{"compound": "orthorhombic Al2Ga2PAs3", "space_group": "Pmm2, no. 25", "method": "DFT-PBEsol", "lowest optical phonon at the zone centre (negative if imaginary) [cm⁻¹]": 66.45}
{"compound": "TiTe3", "space_group": "P21/m", "system": "at 8 GPa", "method": "r2SCAN+D3(BJ)", "lowest optical phonon at the zone centre (negative if imaginary) [cm⁻¹]": 47.53}
{"compound": "rhombohedral MgCd4S5", "space_group": "R3m, no. 160", "system": "(11-20) biaxial strain, ε = -2.4%", "method": "DFT-r2SCAN", "lowest optical phonon at the zone centre (negative if imaginary) [cm⁻¹]": 28.53}
{"compound": "rhombohedral La2RuSe", "space_group": "R-3m, no. 166", "method": "DFT-PBEsol", "lowest optical phonon at the zone centre (negative if imaginary) [cm⁻¹]": -92.37}
{"compound": "BaLa", "space_group": "P-6m2", "method": "DFT-PBEsol", "lowest optical phonon at the zone centre (negative if imaginary) [cm⁻¹]": 35.32}
{"compound": "cubic ZrPd3B", "space_group": "Pm-3m, no. 221", "method": "DFT (LDA)", "lowest optical phonon at the zone centre (negative if imaginary) [cm⁻¹]": -94.47}
{"compound": "tetragonal ZrTiCo2Cu2In2", "space_group": "P-4m2, no. 115", "system": "(110) biaxial strain, ε = -0.8%", "method": "PET-MAD-S 1.6 (machine-learned potential)", "lowest optical phonon at the zone centre (negative if imaginary) [cm⁻¹]": 48.05}
{"compound": "white tin (Sn)", "system": "uniaxial [001] strain of +1%", "method": "LDA+SOC", "lowest optical phonon at the zone centre (negative if imaginary) [cm⁻¹]": 47.25}
{"compound": "HfTaNb2C2", "space_group": "P3m1", "method": "PET-OMAD-S (machine-learned potential)", "lowest optical phonon at the zone centre (negative if imaginary) [cm⁻¹]": 47.97}
{"compound": "monoclinic Ta2Li", "space_group": "P21/m, no. 11", "system": "P = 10 GPa", "method": "DFT-PBEsol", "lowest optical phonon at the zone centre (negative if imaginary) [cm⁻¹]": 64.31}
{"compound": "tetragonal Al2CTe", "space_group": "I-42d, no. 122", "method": "DFT-PBEsol", "lowest optical phonon at the zone centre (negative if imaginary) [cm⁻¹]": 107.6}
{"compound": "orthorhombic TaNbW6", "space_group": "Cmmm, no. 65", "method": "DFT-PBEsol", "lowest optical phonon at the zone centre (negative if imaginary) [cm⁻¹]": 144.2, "electron-phonon coupling constant λ": 0.193, "electrons' mean free path at 300 K [nm]": 24.58}
{"compound": "AlB2-type HfB2", "space_group": "P6/mmm, no. 191", "system": "uniaxial [1-100] strain of -1%", "method": "PET-OMAD-S (machine-learned potential)", "lowest optical phonon at the zone centre (negative if imaginary) [cm⁻¹]": 411.7}
{"compound": "PtAg3", "space_group": "C2/m", "method": "EAM (force field)", "lowest optical phonon at the zone centre (negative if imaginary) [cm⁻¹]": 71.37}
{"compound": "orthorhombic Mo3Rh5", "space_group": "Amm2, no. 38", "method": "PET-MAD-S 1.6 (machine-learned potential)", "lowest optical phonon at the zone centre (negative if imaginary) [cm⁻¹]": 106.0}
{"compound": "Mg2Cd3S5", "space_group": "R3m", "system": "at 2 GPa", "method": "DFT-PBEsol", "lowest optical phonon at the zone centre (negative if imaginary) [cm⁻¹]": 28.36, "mean electronic relative permittivity": 5.314, "long-wavelength refractive index (mean over directions)": 2.305, "birefringence (extraordinary less ordinary index)": -0.023}
{"compound": "rhombohedral Y2RuCo3", "space_group": "R-3m, no. 166", "system": "same cell size and shape as Sc2RuCo3", "method": "MACE-MPA-0 (machine-learned potential)", "lowest optical phonon at the zone centre (negative if imaginary) [cm⁻¹]": 110.0}
{"compound": "CsPSSe2", "space_group": "Immm", "system": "+1.6% uniaxial strain along [100], other dimensions held", "method": "DFT-r2SCAN", "lowest optical phonon at the zone centre (negative if imaginary) [cm⁻¹]": 28.29}
{"compound": "tetragonal HfPt2Ag", "space_group": "I4/mmm, no. 139", "method": "DFT-r2SCAN", "lowest optical phonon at the zone centre (negative if imaginary) [cm⁻¹]": 114.4, "resistivity from phonons at 300 K (in the basal plane) [μΩ cm]": 12.27, "resistivity from phonons at 300 K (along c) [μΩ cm]": 5.119, "electron-phonon coupling constant λ": 0.165, "electrons' mean free path at 300 K [nm]": 18.72}
{"compound": "orthorhombic VW2MoSi8", "space_group": "Cmmm, no. 65", "method": "PET-OMat-S (machine-learned potential)", "lowest optical phonon at the zone centre (negative if imaginary) [cm⁻¹]": 138.9}
{"compound": "trigonal NaAlTe2", "space_group": "P-3m1, no. 164", "method": "PET-OMat-S (machine-learned potential)", "lowest optical phonon at the zone centre (negative if imaginary) [cm⁻¹]": 83.20, "mean lattice thermal conductivity at 300 K [W/(m K)]": 1.970, "lattice thermal conductivity across the c axis at 300 K [W/(m K)]": 2.409, "lattice thermal conductivity along the c axis at 300 K [W/(m K)]": 1.092, "mean lattice thermal conductivity at 300 K with a single isotope of each element [W/(m K)]": 1.990}
{"compound": "trigonal BaAlSb2O8", "space_group": "P-3m1, no. 164", "method": "DFT-r2SCAN", "lowest optical phonon at the zone centre (negative if imaginary) [cm⁻¹]": -77.01}
{"compound": "rhombohedral In3Al2As5", "space_group": "R3m, no. 160", "system": "P = 2 GPa", "method": "DFT-r2SCAN", "lowest optical phonon at the zone centre (negative if imaginary) [cm⁻¹]": 34.25}
{"compound": "tetragonal CaAg2SnSe4", "space_group": "I-4, no. 82", "method": "DFT-PBEsol", "lowest optical phonon at the zone centre (negative if imaginary) [cm⁻¹]": 18.15}
{"compound": "orthorhombic LaSn", "space_group": "Cmcm, no. 63", "method": "DFT-r2SCAN", "lowest optical phonon at the zone centre (negative if imaginary) [cm⁻¹]": 72.86}
{"compound": "TiMo2Al2", "space_group": "P4/mbm", "method": "MACE-MPA-0 (machine-learned potential)", "lowest optical phonon at the zone centre (negative if imaginary) [cm⁻¹]": 70.88}
{"compound": "trigonal CaYZn2Ge2", "space_group": "P-3m1, no. 164", "method": "HSEsol", "lowest optical phonon at the zone centre (negative if imaginary) [cm⁻¹]": 82.95}
{"compound": "rhombohedral InBiO3", "space_group": "R-3, no. 148", "system": "P = 2 GPa", "method": "DFT-PBEsol", "lowest optical phonon at the zone centre (negative if imaginary) [cm⁻¹]": 99.92, "mean electronic relative permittivity": 6.387, "long-wavelength refractive index (mean over directions)": 2.527, "birefringence (extraordinary less ordinary index)": -0.062}
{"compound": "SrV2O6", "space_group": "C2/m", "method": "r2SCAN+D3(BJ)-ATM", "lowest optical phonon at the zone centre (negative if imaginary) [cm⁻¹]": 92.15, "mean electronic relative permittivity": 4.643, "long-wavelength refractive index (mean over directions)": 2.155}
{"compound": "tetragonal HgTaPd", "space_group": "P4/nmm, no. 129", "system": "same cell size and shape as HgHfPd", "method": "SevenNet-l3i5 (machine-learned potential)", "lowest optical phonon at the zone centre (negative if imaginary) [cm⁻¹]": 10.82}
{"compound": "orthorhombic SnPbSi", "space_group": "Imm2, no. 44", "system": "same cell size and shape as SnGeSi", "method": "DFT-r2SCAN", "lowest optical phonon at the zone centre (negative if imaginary) [cm⁻¹]": -58.09}
{"compound": "monoclinic InGa3NSb3", "space_group": "Cm, no. 8", "method": "DFT-PBEsol", "lowest optical phonon at the zone centre (negative if imaginary) [cm⁻¹]": -81.06}